{"compound": "AuAg₂S₂", "space_group": "I4/mmm", "system": "(1 0 1) surface, thickness t = 10.8 Å", "method": "HSE06", "calculated band gap Eg [eV]": 0.00}